When Tl4Au4Se2TeS (Imm2, #44) is calculated with r²SCAN, the hole conductivity effective mass (directional harmonic mean) is 0.584 m₀.
We ran HISS on CaCuSb (P63/mmc, #194) (remark: doubtful) and found that its calculated band-gap energy is 0.57 eV.
We ran MN15-L on Na2CaHfTe4 (P2/m) (remark: doubtful) and found that its electron effective mass m* is 0.42 m₀.
When LaGa2Al2 (I4/mmm, #139) is calculated with r²SCAN, the density of states within about 0.2 eV of the Fermi energy is 0.417 states/eV per atom, the ħω_p (directional average) is 5.229 eV, the in-plane Drude plasma frequency is 4.824 eV, the c-axis unscreened plasma energy is 5.957 eV, the bulk resistivity × MFP, directional mean is 13.26 10⁻¹⁶ Ω m² and the basal-plane ρλ is 15.41 10⁻¹⁶ Ω m².